DFT results

crystal  system  theory  remark  maximum depth d_max of O below the topmost host atom (negative above it) [angstrom]  closest-approach distance r_min of the projectile to any nitrogen atom [angstrom]  closest-approach distance r_min of the projectile to any titanium atom [angstrom]  largest kinetic energy acquired by a recoiling Ti atom of the target [eV]  largest kinetic energy acquired by a recoiling N atom of the target [eV]
(100) face of TiN with no adsorbed species  one impact of a neutral 25 eV O atom, incident along the normal, aimed at a point 0.1 Å from the highest Ti atom, on a line that passes 0.10 Å from Ti 0.2 Å below the top and 0.10 Å from N 2.2 Å below the top, slab at 0 K  r2SCAN molecular dynamics  the pseudopotentials make the closest collision's repulsion too high; one trajectory, not a mean  -0.86  2.25  1.03  14.38  1.52